## WVS₂Se₂ (space group P3m1, #156), point defect P_{S} (next to 3 W), 1 out of 8
r2SCAN+D3(BJ) results
ΔE_sub: 1.8 eV

## cubic perovskite BaSnO₃, point defect Rb_{Ba}, 1 out of 7
vdW-DF-C09 results
remark: doubtful: it includes the strain energy of another functional's geometry
ΔE_sub: 4.7 eV